* Sr4Fe3O10 (I4/mmm): DFT-r2SCAN compression modulus 145 GPa
* Mo₇W (No. 229): DFT-r2SCAN compression modulus 277 GPa
* ZnNb₅Sb₂ (No. 140): DFT-r2SCAN compression modulus 172 GPa
* Ti₁₅FeS₃₂ (No. 5): DFT-r2SCAN compression modulus 51 GPa
* Sr2ZnGe2O7 (P-421m): r2SCAN+rVV10 compression modulus 89 GPa
* Mn2CrSbO6 (P21/c): r2SCAN+U+rVV10 compression modulus 199 GPa
* Cu₃MgLa₃ (No. 63): DFT-r2SCAN compression modulus 50 GPa
* In₉Rh₄Y₁₁ (No. 65): DFT-r2SCAN compression modulus 72 GPa
* VPrO₄ (No. 141): r2SCAN+rVV10 compression modulus 129 GPa
* rosiaite-type SrSb₂O₆: DFT-r2SCAN compression modulus 102 GPa
* V₃Mn₂O₈ (No. 29): r2SCAN+U compression modulus 139 GPa
* Th₃GeO₈ (No. 121): DFT-r2SCAN compression modulus 171 GPa
* Ga₂Mn₆C (No. 225): DFT-r2SCAN compression modulus 104 GPa
* tetragonal TlInSe2 (I4/mcm): r2SCAN+rVV10 compression modulus 32 GPa
* AgPr₂KS₄ (No. 63): r2SCAN+rVV10 compression modulus 50 GPa
* Zr₂Se₃S₃ (No. 6): r2SCAN+D4 compression modulus 36 GPa
* Ba6Al2O8(O2) (I4/m): DFT-r2SCAN compression modulus 71 GPa
* NiGa₇B₈F₃₂ (No. 1): DFT-r2SCAN compression modulus 11 GPa
* Fe₄BaO₇ (No. 176): DFT-r2SCAN compression modulus 134 GPa
* Mo₂LaSbO₉ (No. 15): DFT-r2SCAN compression modulus 42 GPa
* FeMnCaGe₂ (No. 129): DFT-r2SCAN compression modulus 75 GPa
* C15 Ir₂Ca: DFT-r2SCAN compression modulus 180 GPa
* VCa₂O₃ (No. 164): r2SCAN+U compression modulus 137 GPa
* Zr₃SiN (No. 63): DFT-r2SCAN compression modulus 170 GPa